When holes trapped by the film itself in non-crystalline LaHfO (atomic ratio La:Hf:O = 18.2:18.2:63.6) (mean over sites) is calculated with HSE (remark: this method failed its lab check; a learned potential made the glass), the effective U for charge state +1 is -0.83 eV.
We ran r2SCAN+rVV10 on non-crystalline Al-Y-Si-Hf-O-N (cation ratio Al:Y:Si:Hf = 45:24:19:12, N/(N+O) = 0.19) (remark: a learned potential made the glass; this method failed its lab check; its conductivities tend to be low) and found that its thermal conductivity at 300 K from Allen-Feldman theory is 0.901 W m-1 K-1 and its thermal diffusivity at 300 K is 0.397 mm²/s.